r²SCAN gives Ni3CuGe2 [Imma] a Fermi-level DOS projected onto Ni 3d orbitals (per eV per Ni atom) of 0.52, a Fermi-level DOS projected onto Cu 3d orbitals (per eV per Cu atom) of 0.11, a Fermi-level DOS projected onto Ge 4s orbitals (per eV per Ge atom) of 0.072 and a Fermi-level DOS projected onto Ge 4p orbitals (per eV per Ge atom) of 0.29.

r2SCAN+rVV10 predicts that Mg4Bi3 intermetallic [I-43d, No. 220] has a Fermi-level DOS projected onto Bi 6s orbitals (per eV per Bi atom) of 0.007 and a Fermi-level DOS projected onto Bi 6p orbitals (per eV per Bi atom) of 1.28.